First-principles data

r2SCAN+rVV10 run on PdRb2Cl3F (No. 38) finished: electron mass (along b) = 0.72 m_e, electron mass (along c) = 1.1 m_e, electron mass (along a) = 12 m_e